DFT results

amorphous SiO2 with 4.1 OH per nm², butyltrihydroxysilane adsorbed, 1.45 nm² cell, gas at 10 Pa / transition-state theory on optB88-vdW//r2SCAN+rVV10 (remark: not checked against measurements; one patch of a glass that a learned potential made; the slab has a lower form) / lg θ_eq for molecular adsorption at 250 °C, with no reactions considered: -1.6